First-principles data

formula, space group, system, functional, result
Cu₁₀KY, "P6/mmm, #191", -, PBE, electronic density of states near the Fermi level (within about 0.4 eV) 0.410 states/eV per atom
CCrNTi, "Cm, #8", -2.4% equibiaxial strain in (001), PBEsol, electronic density of states near the Fermi level (within about 0.4 eV) 0.450 states/eV per atom; largest atomic spin magnetic moment 1.346 μ_B; E_strained − E_unstrained 21.10 meV per atom; mean in-plane stress (negative in compression) -15.61 GPa